Compound; Symmetry; Case; Functional; Remark; Result
GeSb₂Se₂Te₂; #160; -; r2SCANh; -; computed smallest direct gap 0.602 eV
CdSnTe₃; #160; -; DFT (PBE); -; "cell length a 4.386 angstrom; unit-cell parameter c 27.81 angstrom"
Zr3Ti4N7; C2/m; -; DFT (PBEsol); -; "cell length a 10.25 angstrom; b lattice parameter 3.088 angstrom; unit-cell parameter c 9.286 angstrom"
CsRbSnI6; F-43m; Nb substituting for Sn, 1 in 4; DFT (PBEsol); -; "cell length a 11.47 angstrom; average of the 6 shortest interatomic distances from the doping site 2.770 angstrom; atomic volume change ΔΩ/Ω_0 -0.865 %"
P; -; substitutional germanium dopant in a sheet, 1 in every 32 substituted; DFT (r2SCAN); -; substitution energy 1.11 eV
zinc-blende GaSb; F-43m; Se substituting for Sb, 1 in 16; PBE+D3(BJ); doubtful: it includes the strain energy of another functional's geometry; substitution energy -0.05 eV
Li₂SiO₃; #36; (110) facet, 13.7 Å slab; r2SCAN+D4; doubtful: it includes the strain energy of another functional's geometry; surface energy σ 1.82 J/m²
ordered SrPd₂AsSb₀.₅P₀.₅; #99; -; DFT (r2SCAN); -; cell volume per atom 20.3 Å³ per atom
wurtzite ZnS; P63mc; P substituting for S, 12.5% P; DFT (PBE); doubtful; "total spin magnetic moment of the cell 0.092 μB; largest atomic spin magnetic moment 0.020 μB"
B6N3AsP2; Cm; -; DFT (PBEsol); -; ΔE_f -0.31 eV per atom
GeSnO4; Cmmm; neutral Ge-on-Sn antisite, 24-atom cell; HSE06@PBE; -; "computed maximum gap around the Fermi energy 2.545 eV; computed HOMO-LUMO gap 2.545 eV"
antifluorite Na₂Se; #225; (110) facet, 4.8 Å slab; HSE06@PBE; -; computed smallest direct gap 3.010 eV